Calculations on O_i in M-type TaLuO4 with r2SCAN with HSE06 band edges (remark: further charges may be stable) yield a (+/2+) level relative to the valence band maximum of 0.48 eV, a (+/2+) level's depth below the conduction band minimum of 5.24 eV, a (0/+) level relative to the valence band maximum of 0.87 eV, a donor ionization energy (0/+) of 4.85 eV, a (2-/0) level relative to the valence band maximum of 2.80 eV and a (2-/0) level's depth below the conduction band minimum of 2.92 eV.